First-principles data

amorphous SiO2–P2O5–CaO (77.6 mol% SiO2, 9.3 mol% P2O5, 13.1 mol% CaO)
functional: r²SCAN
remark: a learned potential made the glass
zero-frequency dielectric constant: 4.94

amorphous MgO–Al2O3–SiO2–Ta2O5 (62.5 mol% MgO, 18.7 mol% Al2O3, 12.5 mol% SiO2, 6.2 mol% Ta2O5)
functional: r²SCAN
remark: a learned potential made the glass
formation energy E_f: -2.961 eV atom⁻¹

amorphous Ge40Se24S36 (at.%)
functional: r2SCAN with HSE06's shift
remark: a learned potential made the glass; this method failed a lab check: Tauc gap, between like materials
calculated E_g (Tauc): 1.35 eV

amorphous Ga2O3–SnO2–SiO2–ZnO (22.7 mol% Ga2O3, 36.8 mol% SnO2, 27 mol% SiO2, 13.5 mol% ZnO)
functional: r²SCAN
remark: a learned potential made the glass
zero-frequency dielectric constant: 11.2

amorphous In50Ga38Sn12 oxide
functional: r2SCAN+rVV10
remark: a learned potential made the glass
gravimetric density: 6.309 g cm⁻³
Young's modulus: 114 GPa
⟨CN_cation⟩: 5.26
average bond distance: 2.056 Å
ΔE_f: -1.86 eV atom⁻¹

amorphous Al2O3–Y2O3–SiO2 (59.5 mol% Al2O3, 20.7 mol% Y2O3, 19.8 mol% SiO2)
functional: HSE
remark: a learned potential made the glass
calculated bandgap energy with band tails included: 5.45 eV

amorphous TiO2–SiO2 (61 mol% TiO2, 39 mol% SiO2)
functional: r²SCAN
remark: a learned potential made the glass
zero-frequency dielectric constant: 12.6

amorphous Si17Se83 (at.%)
functional: r2SCAN+D3
remark: a learned potential made the glass
formation energy E_f: -0.166 eV atom⁻¹

amorphous SiO2–Ta2O5–Y2O3 (73.4 mol% SiO2, 17.7 mol% Ta2O5, 8.9 mol% Y2O3)
functional: r²SCAN
remark: a learned potential made the glass
calculated bandgap energy with band tails included: 4.02 eV

amorphous SiO2–Al2O3–TiO2–La2O3 (70.6 mol% SiO2, 14.1 mol% Al2O3, 11.8 mol% TiO2, 3.5 mol% La2O3)
functional: a learned potential
specific mass: 2.613 g cm⁻³
atomic number density ρ_0: 67.93 atoms/nm³
⟨CN_cation⟩: 4.254

amorphous Hf74Si19Al7 oxynitride with 48% N
functional: r2SCAN+rVV10
remark: a learned potential made the glass
gravimetric density: 8.361 g cm⁻³
Young's modulus: 164 GPa
⟨CN_cation⟩: 5.41
average bond distance: 2.055 Å
ΔE_f: -2.56 eV atom⁻¹

amorphous In2O3–WO3–Al2O3 (71.7 mol% In2O3, 23 mol% WO3, 5.3 mol% Al2O3)
functional: r2SCAN with HSE06's shift
remark: a learned potential made the glass
calculated E_g (Tauc): 2.98 eV
n at 633 nm: 2.085

amorphous Y59Si41 oxide
functional: r2SCAN+rVV10
remark: a learned potential made the glass
gravimetric density: 4.232 g cm⁻³
Young's modulus: 106 GPa
⟨CN_cation⟩: 5.56
average bond distance: 2.116 Å
ΔE_f: -3.52 eV atom⁻¹

amorphous Si36Ca35Al29 oxide
functional: r2SCAN with HSE06's shift
remark: a learned potential made the glass
calculated E_g (Tauc): 6.14 eV
n at 633 nm: 1.628

amorphous Si52N31H17 at 2.499 g/cm³
functional: r2SCAN with HSE06's shift
remark: a learned potential made the glass; this method failed a lab check: refractive index
n at 633 nm: 2.821

amorphous Si0.71B0.24Al0.05O0.52N0.89
functional: r²SCAN
remark: a learned potential made the glass
zero-frequency dielectric constant: 6.88

amorphous Ga12As33Te24Se31 (at.%)
functional: r2SCAN with HSE06's shift
remark: a learned potential made the glass; this method failed a lab check: Tauc gap, between like materials
calculated E_g (Tauc): 0.868 eV

amorphous In54Sn25Zn21 oxide
functional: r2SCAN with HSE06's shift
remark: a learned potential made the glass
n at 633 nm: 2.118

amorphous Ta2O5–HfO2 (37.9 mol% Ta2O5, 62.1 mol% HfO2)
functional: r²SCAN
remark: a learned potential made the glass
zero-frequency dielectric constant: 18.6

amorphous In2O3–HfO2 (63.9 mol% In2O3, 36.1 mol% HfO2)
functional: r²SCAN
remark: a learned potential made the glass
zero-frequency dielectric constant: 16.7

amorphous HfO2–Sc2O3–Y2O3–ZrO2 (61.2 mol% HfO2, 13.7 mol% Sc2O3, 11.2 mol% Y2O3, 13.7 mol% ZrO2)
functional: r²SCAN
remark: a learned potential made the glass
zero-frequency dielectric constant: 21.0

amorphous H22Si78 (2.163 g/cc)
functional: r²SCAN
remark: a learned potential made the glass
zero-frequency dielectric constant: 15.1

amorphous Sb40Se36Te24
functional: r2SCAN with HSE06's shift
remark: a learned potential made the glass
n at 1550 nm: 3.918

amorphous In2O3–SnO2–GeO2 (38.9 mol% In2O3, 51.4 mol% SnO2, 9.7 mol% GeO2)
functional: r²SCAN
remark: a learned potential made the glass
zero-frequency dielectric constant: 14.8

amorphous Sb34Ge28Se38
functional: r2SCAN+rVV10
remark: a learned potential made the glass
gravimetric density: 5.291 g cm⁻³
Young's modulus: 30.8 GPa
CN_avg: 2.97
average bond distance: 2.615 Å
ΔE_f: -0.0509 eV atom⁻¹

amorphous SnO2–ZnO–WO3 (47 mol% SnO2, 33 mol% ZnO, 20 mol% WO3)
functional: r2SCAN with HSE06's shift
remark: a learned potential made the glass
calculated E_g (Tauc): 3.28 eV
n at 633 nm: 2.028

amorphous Al2O3–Ta2O5 (65 mol% Al2O3, 35 mol% Ta2O5)
functional: r2SCAN+rVV10
remark: a learned potential made the glass
gravimetric density: 5.257 g cm⁻³
Young's modulus: 121 GPa
⟨CN_cation⟩: 4.95
average bond distance: 1.871 Å
ΔE_f: -3.12 eV atom⁻¹

amorphous As12Ge5Se56.4S26.6
functional: r2SCAN+D3
remark: a learned potential made the glass
formation energy E_f: 0.0159 eV atom⁻¹

amorphous Ge37As11Te27Se25 (at.%)
functional: r2SCAN+rVV10
remark: a learned potential made the glass
gravimetric density: 5.004 g cm⁻³
Young's modulus: 23.8 GPa
CN_avg: 2.83
average bond distance: 2.546 Å
ΔE_f: -0.0253 eV atom⁻¹

amorphous In51Sn42Ga7 oxide
functional: r2SCAN+rVV10
remark: a learned potential made the glass
gravimetric density: 6.633 g cm⁻³
Young's modulus: 118 GPa
⟨CN_cation⟩: 5.71
average bond distance: 2.105 Å
ΔE_f: -1.79 eV atom⁻¹

amorphous Ge5Se89S6
functional: r2SCAN+rVV10
remark: a learned potential made the glass
gravimetric density: 4.102 g cm⁻³
Young's modulus: 11.5 GPa
CN_avg: 2.11
average bond distance: 2.347 Å
ΔE_f: 0.0488 eV atom⁻¹

amorphous SnO2–ZnO–Al2O3–Ga2O3 (82.4 mol% SnO2, 10.7 mol% ZnO, 4.3 mol% Al2O3, 2.7 mol% Ga2O3)
functional: r²SCAN
remark: a learned potential made the glass
zero-frequency dielectric constant: 13.7